{"compound": "Si", "space_group": "Fd-3m", "system": "C interstitial at the Lomer dislocation, Burgers vector 1/2⟨110⟩, line along ⟨110⟩, glide plane (001), core structure: 5/7 ring, one defect per 15.4 Å of line", "method": "r2SCAN", "remark": "the crystal between the cell's cores is strongly sheared", "nearest-neighbour distance of C in the bulk, charge state 0 [Å]": 1.73, "Löwdin partial charge of C in the bulk for the 0 charge state [e]": -1.02, "bulk defect relaxation volume (q = 0) [Å^3]": 7.9}